Relaxed structures from a DFT study of these cases:
- an O vacancy with added 2 H near the interface of amorphous Al2O3 on amorphous SiO2
- an O vacancy near the interface of amorphous Al2O3 on amorphous SiO2

They can include metastable forms and reference structures, such as a clean host or a free molecule. Learned potentials proposed many of the starting structures, and made any amorphous part.

A periodic cell (Al52H2O147Si35, charge +2), relaxed in r2SCAN:
236
Lattice="11 0 0 0 11 0 0 0 24.3453" pbc="T T T"
Al 2.363 8.393 0.038
Al 5.329 1.007 0.141
Al 2.479 2.913 0.14
O 2.847 6.338 0.197
Si 7.098 7.426 0.236
O 1.026 1.957 0.366
Si 8.877 5.164 0.418
O 4.165 8.702 0.358
O 4.059 2.179 0.523
Al 5.976 4.827 0.591
O 2.342 10.284 0.593
Al 0.844 0.217 0.727
Al 10.498 2.823 0.83
O 9.424 1.546 1.156
O 7.628 4.358 1.153
O 6.041 6.558 1.176
Al 9.819 7.765 1.209
O 8.06 8.319 1.241
Al 3.799 10.018 1.595
O 5.102 0.194 1.749
O 9.513 6.046 1.665
O 1.821 7.984 1.687
O 2.605 3.723 1.77
Al 2.349 6.305 1.926
O 5.41 4.136 2.098
Al 4.144 2.972 2.185
O 10.891 3.565 2.393
Al 8.464 1.284 2.527
O 0.583 10.873 2.479
O 10.463 8.556 2.576
Al 7.377 9.114 2.805
Al 1.214 9.201 2.832
O 7.456 10.856 2.774
Al 5.408 6.791 2.902
Al 7.1 4.124 3.001
Al 10.292 5.158 3.009
O 1.175 5.55 3.012
O 5.773 8.479 2.975
O 7.052 2.286 3.112
Al 1.484 3.688 3.199
O 3.665 6.441 3.165
O 3.029 9.874 3.169
Al 5.898 0.868 3.261
O 4.382 1.993 3.632
O 8.731 4.365 3.725
Al 0.268 0.882 3.878
O 9.559 1.385 3.932
O 1.604 2.003 3.913
O 6.35 5.648 3.944
O 8.346 8.456 4.101
O 10.094 6.306 4.325
Al 10.141 8.033 4.298
O 2.753 4.057 4.431
O 0.919 8.571 4.476
Al 2.992 5.751 4.729
Al 3.833 10.299 4.658
O 5.517 10.863 4.716
Al 3.124 2.336 4.973
Al 9.353 2.455 5.324
Al 9.067 5.24 5.35
O 10.82 3.4 5.384
O 0.181 10.906 5.42
O 2.961 0.536 5.597
O 3.519 8.82 5.606
O 4.355 5.73 5.811
Al 6.168 5.987 5.763
Al 7.819 8.263 5.792
Al 1.834 8.325 5.893
O 7.951 6.446 6.04
O 8.333 3.691 6.093
O 1.945 6.593 6.082
O 6.05 7.786 6.208
O 9.787 8.395 6.189
O 7.882 10.067 6.183
Al 6.413 0.075 6.288
Al 9.625 10.473 6.385
Al 1.536 0.152 6.53
O 9.442 1.29 6.664
O 6.469 1.7 6.744
O 3.493 2.974 6.69
O 10.237 5.538 6.743
Al 4.659 8.57 6.9
Al 10.903 3.977 7.005
O 6.064 4.65 7.045
Al 7.07 3.219 7.179
Al 4.304 4.569 7.244
O 1.601 9.492 7.278
O 5.439 10.086 7.345
Al 9.797 7.01 7.566
O 1.21 1.462 7.653
O 1.482 4.258 7.664
Al 1.797 5.968 7.777
Al 10.441 1.357 8.23
Al 2.437 2.817 8.176
O 10.045 10.537 8.15
O 3.494 5.897 8.323
O 10.088 3.137 8.379
O 0.444 7.012 8.445
O 8.738 8.164 8.555
O 3.915 8.721 8.562
O 8.713 5.716 8.843
Al 2.279 9.281 8.91
O 7.312 3.354 8.994
O 4.229 3.655 8.992
Al 5.606 9.599 9.062
Al 8.823 9.8 9.148
O 7.207 10.492 9.202
Al 8.957 4.047 9.389
Al 7.755 7.027 9.432
O 6.206 7.943 9.661
O 2.31 10.784 9.838
O 1.926 2.723 9.891
Al 5.784 3.64 9.851
O 10.829 1.024 10.094
Al 3.658 5.331 10.087
O 1.724 5.454 10.149
Al 0.614 6.846 10.222
O 1.806 8.188 10.315
O 5.049 10.838 10.264
O 5.569 5.275 10.448
Al 6.713 0.695 10.454
O 8.33 1.438 10.644
Al 1.508 1.244 10.717
O 9.265 10.004 10.84
O 9.815 4.181 10.934
Si 9.602 0.566 11.088
Al 5.815 6.919 11.143
Al 3.576 10.457 11.105
O 5.904 2.334 11.154
Al 1.473 3.976 11.23
O 7.685 6.805 11.21
O 4.005 6.951 11.152
O 10.253 7.303 11.177
O 3.302 4.14 11.638
Si 2.915 8.119 11.603
H 7.789 10.161 11.901
O 6.913 10.629 11.989
O 2.71 0.671 12.054
O 0.909 2.419 12.112
Si 9.019 7.082 12.157
O 7.663 3.902 12.271
Si 9.232 4.298 12.445
O 0.901 5.046 12.545
O 10.042 0.751 12.63
Si 6.447 2.962 12.626
O 2.112 7.437 12.843
O 5.956 7.724 13.015
O 9.212 5.785 13.08
O 8.513 8.301 13.137
Si 3.727 3.983 13.209
Si 10.82 2.031 13.278
O 5.346 3.947 13.277
O 4.734 0.187 13.376
Si 6.341 0.16 13.465
O 9.839 3.271 13.513
H 5.189 7.463 13.55
Si 3.28 0.94 13.57
O 6.815 1.694 13.598
Si 1.666 6.007 13.563
O 3.313 2.522 13.828
O 3.066 5.223 14.018
Si 7.193 8.407 14.051
O 6.865 9.971 14.4
O 2.474 0.101 14.661
O 0.388 1.592 14.697
O 0.71 6.394 14.779
O 7.141 7.603 15.399
Si 1.221 0.56 15.62
O 0.341 10.316 16.092
Si 0.005 6.502 16.225
O 9.802 5.431 16.442
O 10.353 7.98 16.408
O 1.838 1.321 16.857
Si 6.919 7.779 17.027
Si 10.735 9.322 17.231
O 1.159 6.262 17.311
O 5.429 7.236 17.276
O 7.132 9.364 17.387
O 8.175 1.157 17.622
O 1.71 3.729 17.685
O 7.841 6.67 17.714
Si 8.904 5.456 17.81
O 3.236 8.288 17.907
O 8.245 3.962 17.968
O 9.497 9.986 17.999
Si 8.011 10.573 18.131
Si 1.875 2.216 18.185
Si 1.888 5.214 18.289
O 3.449 5.65 18.275
Si 4.23 7.074 18.329
O 0.749 8.956 18.405
Si 8.037 2.482 18.63
O 3.307 2.001 18.907
O 9.851 5.979 19.007
Si 2.235 8.973 18.975
O 0.747 1.695 19.24
O 6.541 2.254 19.24
O 2.659 10.493 19.198
O 7.342 10.755 19.603
O 1.192 5.192 19.756
Si 3.349 0.741 19.936
O 9.071 2.384 19.894
O 4.728 7.249 19.87
O 4.857 0.351 20.215
Si 6.351 0.93 20.182
Si 10.739 5.671 20.329
O 2.339 8.097 20.329
Si 0.8 1.325 20.841
O 9.782 4.643 21.113
Si 3.658 7.516 21.075
O 2.385 1.12 21.208
O 10.934 0.041 21.269
Si 9.609 3.076 21.278
O 0.024 6.798 21.405
O 0.097 2.533 21.645
O 6.609 1.351 21.689
O 3.357 6.193 21.927
O 4.276 8.644 22.046
O 9.883 8.917 22.136
O 8.585 2.79 22.488
Si 10.067 10.463 22.531
Si 0.007 7.845 22.618
O 8.631 0.171 22.721
Si 7.706 1.481 22.855
O 1.508 8.366 22.91
O 2.463 4.065 23.242
Si 3.405 5.358 23.305
Si 5.024 9.161 23.348
O 5.078 10.734 23.378
O 6.44 8.38 23.5
O 4.934 4.903 23.612
O 7.98 6.239 23.883
O 10.798 10.493 23.955
O 10.498 7.324 24.063
O 6.877 1.702 24.224
O 9.992 4.196 24.22

A periodic cell (Al52H2O147Si35, charge +2), relaxed in r2SCAN:
236
Lattice="11 0 0 0 11 0 0 0 24.3453" pbc="T T T"
Al 2.368 8.362 0.033
Al 5.324 0.997 0.136
Al 2.478 2.908 0.142
O 2.851 6.326 0.197
Si 7.095 7.414 0.229
O 1.029 1.946 0.359
Si 8.879 5.153 0.412
O 4.17 8.684 0.359
O 4.055 2.168 0.524
Al 5.979 4.814 0.586
O 2.344 10.262 0.584
Al 0.852 0.202 0.707
Al 10.499 2.81 0.816
O 9.419 1.537 1.138
O 7.631 4.346 1.156
O 6.041 6.546 1.173
Al 9.816 7.75 1.209
O 8.057 8.305 1.238
Al 3.801 10.005 1.586
O 5.1 0.186 1.748
O 9.51 6.029 1.666
O 1.829 7.965 1.689
O 2.606 3.714 1.778
Al 2.354 6.285 1.927
O 5.413 4.123 2.096
Al 4.146 2.96 2.183
O 10.895 3.548 2.383
Al 8.464 1.272 2.509
O 0.59 10.864 2.461
O 10.467 8.55 2.568
Al 7.378 9.104 2.8
Al 1.219 9.191 2.819
O 7.456 10.846 2.765
Al 5.416 6.78 2.897
Al 7.104 4.113 2.997
Al 10.299 5.139 3.004
O 1.178 5.533 3.015
O 5.774 8.469 2.979
O 7.057 2.275 3.112
Al 1.481 3.675 3.209
O 3.674 6.421 3.166
O 3.034 9.871 3.164
Al 5.904 0.86 3.255
O 4.386 1.986 3.636
O 8.738 4.326 3.742
Al 0.273 0.872 3.855
O 9.567 1.381 3.909
O 1.611 1.987 3.914
O 6.363 5.639 3.94
O 8.35 8.461 4.099
O 10.082 6.306 4.298
Al 10.145 8.034 4.292
O 2.754 4.04 4.447
O 0.929 8.564 4.466
Al 3.842 10.302 4.649
Al 3.017 5.733 4.731
O 5.523 10.874 4.724
Al 3.13 2.323 4.974
Al 9.357 2.495 5.268
O 10.836 3.434 5.333
Al 9.075 5.26 5.344
O 0.186 10.895 5.394
O 2.966 0.531 5.602
O 3.533 8.826 5.602
O 4.376 5.699 5.818
Al 6.183 5.983 5.762
Al 7.835 8.268 5.795
Al 1.85 8.323 5.878
O 7.957 6.45 6.032
O 8.382 3.716 6.126
O 1.971 6.592 6.064
O 6.059 7.784 6.209
O 9.798 8.394 6.175
O 7.888 10.081 6.169
Al 6.426 0.095 6.293
Al 9.622 10.508 6.348
Al 1.529 0.132 6.513
O 9.46 1.325 6.62
O 3.497 2.958 6.726
O 10.271 5.572 6.721
O 6.505 1.715 6.776
Al 4.677 8.583 6.891
Al 10.887 3.991 6.963
O 6.1 4.649 7.047
Al 7.119 3.231 7.211
Al 4.346 4.539 7.26
O 1.62 9.484 7.279
O 5.463 10.09 7.349
O 1.193 1.445 7.63
O 1.462 4.258 7.644
Al 9.816 7.022 7.574
Al 1.807 5.962 7.741
Al 2.353 2.785 8.125
O 10.048 10.558 8.101
Al 10.427 1.363 8.22
O 3.49 5.856 8.322
O 10.111 3.15 8.354
O 0.49 7.017 8.456
O 8.725 8.181 8.513
O 3.939 8.706 8.559
O 8.777 5.761 8.83
Al 2.306 9.277 8.911
O 7.389 3.416 9.028
O 4.369 3.688 9.031
Al 5.642 9.593 9.058
Al 8.853 9.807 9.124
O 7.231 10.489 9.234
Al 9.034 4.098 9.377
Al 7.794 7.052 9.456
O 6.227 7.955 9.721
O 1.954 2.733 9.868
Al 5.9 3.725 9.93
O 2.286 10.779 9.864
Al 3.68 5.152 10.018
O 10.822 1.055 10.083
O 1.782 5.438 10.189
Al 0.68 6.838 10.231
O 5.047 10.822 10.229
O 1.898 8.17 10.334
Al 6.731 0.674 10.509
O 5.54 5.374 10.544
Al 1.501 1.268 10.719
O 8.345 1.367 10.75
O 9.42 9.93 10.752
O 9.896 4.198 10.914
Si 9.634 0.474 11.103
Al 3.582 10.531 11.087
O 5.943 2.348 11.158
O 7.815 6.798 11.213
O 10.366 7.287 11.227
Al 1.475 3.967 11.257
Al 5.967 7.041 11.301
O 4.027 7.005 11.542
O 3.331 4.099 11.631
Si 2.828 8.267 11.736
O 2.866 0.8 12.044
H 6.519 9.722 11.997
O 0.922 2.402 12.118
O 6.728 10.685 12.065
O 7.657 3.975 12.171
Si 9.12 7.107 12.213
Si 9.245 4.303 12.402
H 3.923 6.479 12.371
O 10.155 0.65 12.625
Si 6.508 2.972 12.618
O 0.952 5.01 12.6
O 6.121 8.104 12.762
O 1.98 7.51 12.886
O 9.288 5.759 13.082
Si 3.754 3.995 13.211
O 8.668 8.274 13.242
Si 10.806 1.993 13.271
O 5.367 3.897 13.293
O 9.77 3.198 13.428
Si 6.37 0.242 13.602
Si 3.281 1.032 13.63
O 6.963 1.743 13.581
Si 1.663 6.029 13.589
O 4.769 0.382 13.71
O 3.216 2.624 13.905
O 3.186 5.376 13.881
Si 7.205 8.463 13.957
O 6.995 10.043 14.438
O 2.347 0.142 14.568
O 0.303 1.653 14.743
O 0.764 6.331 14.851
O 7.043 7.626 15.3
Si 1.154 0.582 15.607
O 0.289 10.335 16.091
Si 0.007 6.483 16.269
O 10.364 7.965 16.401
O 9.82 5.396 16.455
O 1.846 1.312 16.828
Si 6.874 7.763 16.926
Si 10.706 9.319 17.225
O 5.405 7.194 17.263
O 7.089 9.342 17.346
O 1.139 6.268 17.379
O 8.139 1.136 17.601
O 7.827 6.662 17.604
O 1.7 3.718 17.683
Si 8.868 5.446 17.786
O 8.21 3.948 17.949
O 3.21 8.256 17.896
O 9.453 9.955 17.989
Si 7.964 10.542 18.096
Si 1.865 2.198 18.164
Si 1.867 5.191 18.323
O 3.427 5.628 18.32
Si 4.217 7.054 18.323
O 0.729 8.974 18.4
Si 8.008 2.464 18.607
O 3.291 1.984 18.899
O 9.786 5.976 19.01
Si 2.219 8.956 18.96
O 0.73 1.659 19.205
O 6.516 2.237 19.23
O 2.665 10.47 19.181
O 7.3 10.728 19.573
O 1.132 5.141 19.77
Si 3.33 0.725 19.927
O 9.047 2.371 19.871
O 4.717 7.253 19.863
O 4.834 0.349 20.236
Si 6.333 0.911 20.169
Si 10.683 5.654 20.324
O 2.32 8.086 20.323
Si 0.773 1.314 20.811
O 9.718 4.634 21.113
Si 3.644 7.51 21.064
O 2.353 1.096 21.19
O 10.888 0.048 21.256
Si 9.587 3.061 21.255
O 10.998 6.773 21.404
O 0.091 2.546 21.596
O 6.614 1.327 21.675
O 3.353 6.184 21.922
O 4.257 8.633 22.048
O 9.881 8.9 22.131
O 8.597 2.745 22.486
Si 10.05 10.447 22.525
Si 10.997 7.823 22.613
O 8.604 0.125 22.746
Si 7.7 1.451 22.85
O 1.5 8.333 22.913
O 2.463 4.056 23.244
Si 3.406 5.348 23.297
Si 5.019 9.146 23.342
O 5.074 10.719 23.381
O 6.437 8.365 23.491
O 4.934 4.892 23.61
O 7.973 6.222 23.88
O 10.803 10.486 23.938
O 10.484 7.305 24.061
O 6.868 1.695 24.215
O 9.992 4.186 24.212

A periodic cell (Al52H2O147Si35, charge +2), relaxed in r2SCAN:
236
Lattice="11 0 0 0 11 0 0 0 24.3453" pbc="T T T"
Al 5.333 0.992 0.11
Al 2.502 2.914 0.096
O 2.86 6.336 0.12
Si 7.136 7.416 0.19
O 4.189 8.679 0.328
O 1.059 1.952 0.352
Si 8.924 5.16 0.375
O 4.063 2.16 0.494
Al 6.022 4.802 0.537
O 2.374 10.271 0.571
Al 0.883 0.21 0.71
Al 10.53 2.821 0.792
O 9.437 1.568 1.125
O 7.678 4.352 1.123
O 6.079 6.539 1.119
Al 9.855 7.757 1.174
O 8.094 8.305 1.206
O 9.553 6.035 1.636
O 1.845 7.968 1.645
Al 3.833 9.99 1.57
O 5.121 0.184 1.723
O 2.639 3.747 1.727
Al 2.382 6.286 1.849
O 5.455 4.107 2.044
Al 4.17 2.967 2.141
O 10.934 3.585 2.348
Al 8.489 1.274 2.492
O 10.499 8.538 2.548
O 0.612 10.862 2.46
O 7.48 10.847 2.742
Al 5.448 6.78 2.83
Al 7.41 9.104 2.768
Al 1.246 9.188 2.798
O 5.806 8.468 2.925
Al 7.14 4.111 2.956
Al 10.328 5.155 2.983
O 1.245 5.561 3.021
O 7.084 2.276 3.099
O 3.71 6.427 3.064
O 3.058 9.861 3.147
Al 5.92 0.862 3.226
Al 1.518 3.678 3.158
O 4.397 1.994 3.599
O 8.777 4.319 3.721
Al 0.298 0.868 3.859
O 9.595 1.381 3.889
O 1.629 1.993 3.864
O 6.399 5.641 3.872
O 8.377 8.459 4.075
O 10.115 6.309 4.281
Al 10.17 8.039 4.276
O 2.767 4.044 4.407
O 0.935 8.622 4.465
Al 2.969 5.766 4.598
Al 3.837 10.321 4.639
O 5.523 10.873 4.686
Al 3.132 2.328 4.932
Al 9.355 2.5 5.243
O 10.858 3.397 5.348
Al 9.096 5.263 5.323
O 0.214 10.923 5.426
O 2.96 0.554 5.593
O 3.52 8.861 5.612
O 4.359 5.71 5.673
Al 6.181 5.987 5.681
Al 7.843 8.256 5.769
Al 1.836 8.393 5.901
O 7.959 6.442 5.982
O 1.939 6.639 5.952
O 8.379 3.727 6.104
O 7.899 10.067 6.127
Al 6.439 0.086 6.244
O 6.051 7.767 6.16
O 9.828 8.388 6.163
Al 9.628 10.487 6.331
Al 1.546 0.173 6.559
O 9.423 1.312 6.583
O 6.493 1.717 6.696
O 3.472 2.971 6.681
O 10.322 5.579 6.693
Al 4.683 8.574 6.875
Al 10.901 3.979 6.964
O 6.057 4.649 6.97
Al 4.301 4.567 7.094
Al 7.085 3.234 7.158
O 5.518 10.056 7.301
O 1.658 9.546 7.37
Al 1.765 5.991 7.583
Al 9.834 6.999 7.592
O 1.192 1.45 7.72
O 1.471 4.277 7.672
O 3.478 5.968 8.12
O 9.998 10.557 8.086
Al 10.338 1.367 8.178
Al 2.414 2.837 8.17
O 10.063 3.154 8.305
O 0.534 6.941 8.493
O 8.72 8.172 8.467
O 3.953 8.738 8.552
O 8.739 5.753 8.722
O 7.314 3.401 8.989
O 4.244 3.758 8.979
Al 2.389 9.411 9.039
Al 5.614 9.602 9.026
Al 8.819 9.783 9.123
Al 8.965 4.106 9.308
Al 7.773 7.043 9.389
O 7.195 10.437 9.351
O 6.21 7.914 9.679
Al 3.769 5.391 9.774
O 1.922 2.721 9.892
Al 5.807 3.678 9.906
O 4.883 10.961 9.931
O 10.549 1.098 10.063
O 2.274 10.836 10.189
O 2.051 5.415 10.338
Al 0.846 6.793 10.262
O 1.973 8.212 10.37
O 5.481 5.357 10.486
Al 1.244 1.253 10.552
Al 6.511 0.559 10.655
O 9.453 9.819 10.727
O 9.773 4.115 10.845
O 8.117 1.112 11.123
O 7.86 6.727 11.122
Si 9.511 0.34 11.193
O 5.83 2.382 11.155
O 10.453 7.141 11.182
Al 6.02 7.023 11.293
Al 1.667 3.859 11.361
Al 3.905 10.665 11.369
O 4.074 7.05 11.481
Si 2.89 8.321 11.796
O 3.294 3.517 12.039
H 3.37 2.021 12.141
O 0.969 2.207 12.104
Si 9.178 6.984 12.136
O 5.7 10.782 12.134
O 7.582 3.923 12.192
Si 9.18 4.189 12.345
H 3.983 6.481 12.274
O 3.381 1.02 12.472
O 10.224 0.476 12.633
Si 6.431 2.924 12.645
O 0.984 4.92 12.597
O 6.162 7.827 12.837
O 2.036 7.438 12.863
O 9.299 5.64 13.02
O 8.759 8.164 13.148
Si 10.812 1.86 13.247
O 9.756 3.051 13.306
O 5.374 3.862 13.448
Si 6.2 0.162 13.648
O 6.839 1.655 13.55
Si 3.761 3.872 13.564
Si 1.653 5.981 13.586
Si 7.297 8.392 13.851
O 3.138 5.312 13.991
O 7.183 10.011 14.126
Si 3.462 1.011 14.19
O 3.337 2.596 14.504
O 4.857 0.309 14.553
O 2.289 0.077 14.723
O 0.266 1.624 14.751
O 0.672 6.348 14.775
O 7.187 7.697 15.289
Si 1.048 0.562 15.684
O 0.154 10.334 16.141
Si 10.961 6.483 16.222
O 9.786 5.39 16.434
O 10.307 7.952 16.424
O 1.699 1.312 16.913
Si 6.911 7.807 16.884
O 5.411 7.278 17.171
O 1.142 6.277 17.284
Si 10.654 9.283 17.278
O 7.103 9.385 17.329
O 7.797 6.672 17.614
O 8.184 1.136 17.651
O 1.741 3.757 17.672
Si 8.845 5.457 17.773
O 3.252 8.371 17.894
O 8.201 3.957 17.964
O 9.44 9.906 18.116
Si 7.967 10.546 18.134
Si 1.835 2.249 18.204
O 3.44 5.719 18.241
Si 1.89 5.251 18.265
Si 4.247 7.137 18.258
O 0.739 8.932 18.393
Si 8.013 2.476 18.631
O 3.277 1.989 18.89
O 9.788 5.991 18.979
Si 2.219 8.985 18.974
O 6.513 2.24 19.236
O 0.715 1.801 19.299
O 2.566 10.512 19.279
O 7.27 10.727 19.596
O 1.165 5.227 19.72
O 4.768 7.284 19.803
O 9.037 2.408 19.908
Si 3.306 0.764 19.958
O 4.809 0.361 20.236
Si 6.312 0.918 20.177
Si 10.709 5.707 20.281
O 2.358 8.068 20.299
Si 0.78 1.374 20.88
Si 3.698 7.502 21.013
O 9.796 4.671 21.105
O 2.373 1.206 21.236
O 10.979 0.038 21.281
Si 9.565 3.115 21.285
O 10.988 6.86 21.336
O 6.592 1.331 21.686
O 0.016 2.521 21.721
O 3.411 6.166 21.856
O 4.291 8.616 22.022
O 9.854 8.95 22.16
O 8.492 2.887 22.471
Si 10.082 10.494 22.536
Si 10.995 7.866 22.58
O 8.68 0.267 22.712
Si 7.691 1.528 22.837
O 1.498 8.383 22.877
O 2.489 4.055 23.192
Si 3.437 5.345 23.241
Si 5.046 9.14 23.314
O 5.092 10.713 23.356
O 6.472 8.374 23.463
O 4.957 4.882 23.577
O 8.017 6.225 23.841
O 10.513 7.3 24.023
O 10.805 10.495 23.968
O 6.869 1.719 24.216
O 10.04 4.195 24.178
Al 2.381 8.388 24.334

A periodic cell (Al52H2O147Si35, charge +2), relaxed in r2SCAN:
236
Lattice="11 0 0 0 11 0 0 0 24.3453" pbc="T T T"
Al 5.358 0.998 0.113
Al 2.513 2.906 0.111
O 2.876 6.339 0.145
Si 7.14 7.417 0.208
O 4.19 8.699 0.335
O 1.059 1.956 0.357
Si 8.929 5.163 0.39
O 4.08 2.156 0.501
Al 6.031 4.806 0.557
O 2.363 10.282 0.58
Al 0.867 0.218 0.725
Al 10.537 2.823 0.82
O 7.687 4.355 1.139
O 6.087 6.542 1.144
O 9.466 1.554 1.175
Al 9.866 7.765 1.17
O 8.104 8.309 1.215
O 9.569 6.045 1.64
Al 3.831 10.016 1.567
O 5.142 0.188 1.726
O 2.655 3.726 1.743
O 1.856 7.979 1.654
Al 2.399 6.303 1.871
O 5.466 4.109 2.063
Al 4.19 2.958 2.153
O 10.944 3.579 2.378
Al 8.511 1.276 2.543
O 10.51 8.538 2.55
O 0.611 10.874 2.48
Al 7.431 9.101 2.786
Al 1.254 9.202 2.801
O 7.501 10.845 2.766
Al 5.466 6.78 2.862
Al 7.16 4.112 2.973
Al 10.342 5.166 2.987
O 1.255 5.557 3.009
O 5.831 8.464 2.956
O 7.098 2.278 3.11
O 3.724 6.434 3.096
O 3.07 9.874 3.149
Al 5.939 0.861 3.236
Al 1.54 3.679 3.167
O 4.418 1.991 3.615
O 8.789 4.365 3.718
Al 0.309 0.88 3.885
O 1.651 1.995 3.882
O 6.41 5.633 3.903
O 9.594 1.369 3.958
O 8.4 8.438 4.087
O 10.161 6.298 4.315
Al 10.193 8.03 4.279
O 2.781 4.05 4.426
O 0.949 8.625 4.463
Al 3.007 5.763 4.633
Al 3.865 10.313 4.641
O 5.553 10.859 4.691
Al 3.158 2.335 4.957
Al 9.133 5.223 5.335
Al 9.401 2.407 5.377
O 10.891 3.31 5.432
O 0.228 10.932 5.452
O 2.998 0.551 5.597
O 3.551 8.837 5.596
O 4.387 5.712 5.717
Al 6.215 5.962 5.71
Al 7.876 8.24 5.777
Al 1.862 8.38 5.882
O 8.011 6.419 6.028
O 1.955 6.627 5.972
O 8.396 3.681 6.112
Al 6.474 0.051 6.245
O 6.091 7.742 6.154
O 9.854 8.368 6.188
O 7.949 10.048 6.16
Al 9.68 10.454 6.424
Al 1.577 0.201 6.552
O 9.473 1.264 6.729
O 6.525 1.677 6.707
O 3.504 2.972 6.706
O 10.351 5.517 6.715
Al 4.704 8.525 6.864
Al 10.947 3.928 7.031
O 6.076 4.627 7.009
Al 4.31 4.573 7.146
Al 7.098 3.2 7.167
O 1.664 9.544 7.315
O 5.553 10.005 7.287
Al 1.779 5.972 7.609
Al 9.832 6.96 7.568
O 1.511 4.253 7.732
O 1.269 1.452 7.751
O 3.488 5.984 8.149
O 10.095 10.511 8.187
Al 10.472 1.328 8.313
Al 2.495 2.836 8.259
O 10.119 3.12 8.399
O 0.514 6.927 8.485
O 8.799 8.135 8.536
O 3.937 8.717 8.529
O 8.75 5.703 8.74
Al 2.403 9.434 8.937
O 7.326 3.347 9.001
O 4.203 3.763 9.01
Al 5.669 9.568 9.001
Al 8.905 9.737 9.215
Al 8.97 4.062 9.346
Al 7.776 7.002 9.375
O 7.263 10.364 9.387
O 6.226 7.878 9.574
O 4.94 10.973 9.839
Al 5.802 3.682 9.864
Al 3.761 5.561 9.867
O 1.995 2.684 10.009
O 2.315 10.766 10.099
O 10.751 1.085 10.199
Al 0.703 6.701 10.247
O 1.939 5.418 10.268
O 1.703 8.311 10.417
O 5.535 5.322 10.453
Al 6.562 0.547 10.605
H 1.023 8.89 10.826
O 9.56 9.861 10.815
Al 1.488 1.213 10.852
O 9.759 4.143 10.909
O 8.177 1.148 11.046
O 4.013 7.061 10.992
O 7.795 6.727 11.115
Si 9.595 0.408 11.234
O 5.771 2.413 11.164
Al 5.901 6.992 11.197
O 10.38 7.197 11.21
Al 1.525 3.923 11.329
Al 3.928 10.622 11.255
H 3.742 3.04 11.528
Si 3.17 8.191 11.816
O 3.308 3.799 11.958
O 5.681 10.809 12.047
Si 9.074 7.027 12.141
O 3.038 0.809 12.241
O 0.933 2.367 12.236
O 7.535 3.924 12.238
Si 9.122 4.24 12.4
O 0.994 5.047 12.575
O 10.202 0.587 12.722
Si 6.393 2.907 12.662
O 5.983 7.823 12.751
O 2.256 7.426 12.904
O 9.231 5.703 13.046
O 8.586 8.211 13.111
Si 10.768 1.974 13.356
O 9.698 3.152 13.409
O 6.791 1.614 13.537
O 5.306 3.782 13.501
Si 6.061 0.158 13.598
Si 3.709 3.86 13.624
Si 1.702 6.028 13.619
Si 7.107 8.375 13.804
Si 3.206 0.924 13.894
O 6.962 9.975 14.143
O 3.053 5.215 14.155
O 4.634 0.317 14.336
O 3.131 2.508 14.273
O 2.066 0.048 14.588
O 0.671 6.471 14.741
O 0.172 1.721 14.875
O 7.038 7.645 15.227
Si 0.983 0.584 15.695
Si 10.972 6.514 16.204
O 0.068 10.396 16.217
O 9.812 5.396 16.391
O 10.307 7.969 16.445
Si 6.874 7.776 16.841
O 1.79 1.273 16.873
O 1.161 6.261 17.246
O 5.393 7.246 17.197
Si 10.628 9.291 17.323
O 7.105 9.354 17.274
O 7.793 6.64 17.525
O 8.187 1.1 17.631
O 1.731 3.731 17.647
Si 8.856 5.445 17.721
O 8.231 3.932 17.914
O 3.235 8.338 17.905
Si 7.944 10.512 18.119
Si 1.857 2.219 18.169
Si 1.876 5.226 18.245
O 9.405 9.853 18.187
O 3.428 5.687 18.258
Si 4.229 7.107 18.279
O 0.736 8.94 18.415
Si 8.025 2.455 18.595
O 3.289 1.993 18.884
O 9.773 6.006 18.938
Si 2.221 8.981 18.985
O 0.727 1.747 19.246
O 6.523 2.233 19.201
O 2.594 10.505 19.269
O 7.22 10.702 19.563
O 1.131 5.212 19.688
O 4.753 7.264 19.82
O 9.043 2.394 19.877
Si 3.309 0.769 19.953
Si 6.311 0.922 20.157
O 4.808 0.382 20.26
Si 10.682 5.713 20.251
O 2.355 8.075 20.319
Si 0.78 1.381 20.846
Si 3.692 7.502 21.032
O 9.743 4.685 21.06
O 2.366 1.208 21.221
Si 9.569 3.122 21.245
O 10.965 0.07 21.292
O 10.983 6.848 21.323
O 0.045 2.573 21.646
O 6.624 1.34 21.657
O 3.405 6.169 21.881
O 4.298 8.619 22.031
O 9.876 8.951 22.141
O 8.534 2.866 22.457
Si 10.085 10.492 22.541
Si 0.002 7.857 22.57
O 8.673 0.242 22.73
Si 7.707 1.524 22.823
O 1.505 8.366 22.882
O 2.499 4.056 23.215
Si 3.445 5.347 23.264
Si 5.054 9.146 23.321
O 5.114 10.719 23.358
O 6.474 8.371 23.479
O 4.969 4.889 23.594
O 8.016 6.224 23.856
O 10.507 7.301 24.013
O 10.806 10.485 23.975
O 6.883 1.736 24.197
O 10.041 4.188 24.198
Al 2.385 8.394 24.341
